{"compound": "Pca2_1 ZrO2 (010) slab in vacuum (6 cation layers)", "system": "clean slab at -1.5% equibiaxial strain, polar axis along [001]", "method": "r²SCAN+rVV10", "remark": "not checked against measurements", "vertical distance from cation layer 1 to cation layer 2, counted from the surface and averaged over the upper and lower faces [Å]": 2.322, "vertical distance from cation layer 2 to cation layer 3, counted from the surface and averaged over the upper and lower faces [Å]": 2.738, "vertical distance from cation layer 3 to cation layer 4, counted from the surface and averaged over the upper and lower faces [Å]": 2.376}
{"compound": "polar orthorhombic (Pca21) Hf0.5Zr0.5O2 with Ca on 3.12% of the cation sites and compensating vacancies on 1.56% of the O sites", "system": "(111) film at -2% biaxial strain, one quasi-random Zr16Hf15CaO63 cell, uniform polarization reversal through the tetragonal structure", "method": "DFT-PBEsol", "remark": "the same calculation in r2SCAN+rVV10 missed its lab check; the tetragonal structure is distorted; real films switch at far lower fields", "theoretical intrinsic coercivity from the steepest slope of the polarization-reversal path, forward [MV/cm]": 8.9, "homogeneous-switching coercive field from the path's steepest slope, backward [MV/cm]": 7.5}
{"compound": "hydroxylated bixbyite In2O3(111), with 3.4 bridging OH per nm²", "system": "band of the bend of OH bonded to two In (3 modes per cell), 1.8 nm² cell", "method": "r²SCAN+rVV10", "remark": "such values missed their lab check in r2SCAN+rVV10", "intensity-weighted average harmonic wavenumber [cm^-1]": 757, "harmonic wavenumber with deuterium substituted for hydrogen [cm^-1]": 567}
{"compound": "bromine-covered germanium (111) surface", "system": "reaction H2(g) + Br* → H* + HBr(g) (exchange with a surface group; the two bonds swap partners) at a surface Ge atom, 1.25 nm² slab cell", "method": "r²SCAN+rVV10", "d(H–Ge) at the TS (bond formed) [Å]": 1.76, "d(H–Br) at the TS (bond formed) [Å]": 1.74, "d(H–H) at the TS (bond cleaved) [Å]": 0.95, "TS bond length of the Ge–Br bond that is cleaved [Å]": 2.86, "νi(TS), lower bound [cm^-1]": 923}
{"compound": "Sr-substituted polar orthorhombic HfO2 with Sr on 3.12% of cation sites and 1.56% of the O sites vacant to compensate it", "system": "(001) thin film, +1% epitaxial strain, one Hf31SrO63 SQS supercell, lowest unconstrained path found for ferroelectric switching of 32 f.u.", "method": "r²SCAN+rVV10", "remark": "not checked against measurements", "barrier height for polarization switching [meV per formula unit]": 32.8}
{"compound": "a-Al2O3 (7.2 OH/nm²)", "system": "tetrakis(dimethylamido)hafnium adsorbed on a full inhibitor layer of ethanol (bound by EtOH + OH* → C2H5O* + H2O; 5.4 per nm²), less one molecule per cell,, lateral cell area: 1.11 nm²", "method": "transition-state theory on HSE06-D3(BJ)//r²SCAN+rVV10", "remark": "not checked against measurements; one patch of a glass that a learned potential made; the slab has a lower form; with estimated vibrations", "Arrhenius E_des for intact molecular desorption at 250 °C [eV]": 0.83, "common logarithm of k_des in s⁻¹ for the molecularly adsorbed species leaving intact at 150 °C": 9.2, "common logarithm of k_des in s⁻¹ for the molecularly adsorbed species leaving intact at 250 °C": 11.1, "common logarithm of k_des in s⁻¹ for the molecularly adsorbed species leaving intact at 350 °C": 12.4}
{"compound": "single Pd adatom on freestanding 1H-MoS2 monolayer with a vertical O_S + O_S substitutional pair", "method": "HSE06+rVV10 on r²SCAN+rVV10 geometries", "remark": "the same calculation in r2SCAN+rVV10 missed its lab check", "energy at the penetration transition state, referenced to the free atom [eV]": 2.95, "ETS for penetration vs. adatom on the pristine sheet [eV]": 5.10}
{"compound": "Ta on B's site in free-standing monolayer h-BN", "method": "DFT-HSE06", "remark": "such sites, shapes and spins missed their lab check", "total magnetic moment (spin only) in charge state 0 [Bohr magnetons]": 2, "dNN(Ta–N), q = 0 [Å]": 1.94, "atomic charge of Ta by Bader partitioning, total charge 0 [e]": 1.64, "total magnetic moment (spin only) in charge state -1 [Bohr magnetons]": 3, "dNN(Ta–N), q = -1 [Å]": 2.03, "atomic charge of Ta by Bader partitioning, total charge -1 [e]": 1.11}
{"compound": "nickel monosilicide (NiSi)", "space_group": "Pnma", "system": "interstitial Cl (Cl_i) diffusion, at rest Cl takes a site of Si and pushes that atom out, in the slowest direction, along [100]", "method": "PBEsol + harmonic transition-state theory on rescaled r²SCAN geometries and vibrations", "remark": "not checked against measurements; the small cell strains the interstitial, raising its energy; the small cell strains the saddle, raising its energy; one saddle of the network is mostly a move of host atoms, with an assumed prefactor; an unconverged hop may be higher; a lower path may have been missed; most of the impurity would be trapped at vacancies, so a measured diffusivity would be lower; reaching this path from the most stable site may cost more", "log₁₀[D(100 °C)/(m² s⁻¹)]": -26.3, "log₁₀[D(400 °C)/(m² s⁻¹)]": -17.6, "log₁₀[D(800 °C)/(m² s⁻¹)]": -13.5, "diffusion activation energy Q (from the slope of the Arrhenius plot at 400 °C) [eV]": 1.45, "base-10 logarithm of the Arrhenius prefactor for diffusion in m²/s at 400 °C": -6.8}
{"compound": "scandium trialuminide (Al3Sc)", "space_group": "Pm-3m", "system": "Cr diffusion by exchange with a vacancy, Al sublattice, paired with V_Al, rich limits at the elemental references or the onset of spontaneous vacancy formation, other compounds not considered", "method": "optB86b-vdW on r²SCAN geometries", "remark": "the same calculation in r2SCAN missed its lab check; diffusion in real samples may be far faster", "Q with thermal equilibrium vacancies (Al-rich limit) [eV]": 2.73, "Q with thermal equilibrium vacancies (Sc-rich limit) [eV]": 2.09}
{"compound": "amorphous InGaZnO4", "system": "Ga atom (bonded to 4 O; 3.68 Å from the defect) at interstitial H (charge -1; as H on metal; nearest metals Ga at 1.6 Å, Zn at 1.7 Å, In at 2.9 Å, Zn at 3.0 Å and Zn at 3.5 Å)", "method": "DFT-r2SCAN", "remark": "such values missed their lab check; a learned potential made the glass; usually not the lowest form at this charge; includes a lasting rearrangement of the glass", "⁷¹Ga quadrupolar coupling constant C_Q [MHz]": -17.1, "quadrupolar asymmetry": 0.23}
{"compound": "gaseous HCN", "system": "10 Pa mixed with 100 Pa of N2", "method": "unimolecular rate theory on CCSD(T)//PBE0-D3(BJ)", "remark": "the same calculation in ωB97M-V missed its lab check on main-group rates; a large T1 diagnostic", "log10 of an upper bound on the summed rates of all one-step unimolecular decomposition channels in s⁻¹ at 100 °C": -62.9, "log10 of an upper bound on the summed rates of all one-step unimolecular decomposition channels in s⁻¹ at 200 °C": -47.5, "log10 of an upper bound on the summed rates of all one-step unimolecular decomposition channels in s⁻¹ at 300 °C": -37.4, "log10 of an upper bound on the summed rates of all one-step unimolecular decomposition channels in s⁻¹ at 400 °C": -30.4}